Calculated properties

Formula; Space group; Theory; Result; observed
hafnium(IV) carbide; P6_3/mmc; r²SCAN; K0 243 GPa; HfC (Fm-3m): bulk modulus 241 GPa (298 K)
In6MoO12; R-3; HSE06; calculated band gap 3.7 eV; -
TiRh11; P-3m1; r²SCAN; "crystallographic density Dx 11.83 g/cc; energy relative to competing phases 5 meV per atom; cohesive energy per atom 5.61 eV atom⁻¹; density of states at the Fermi level 1.00 per eV per atom"; -
AsNb6Se2; Pnnm; RPBE; adsorption energy of atomic oxygen at the GGA-RPBE level -2.07 eV; -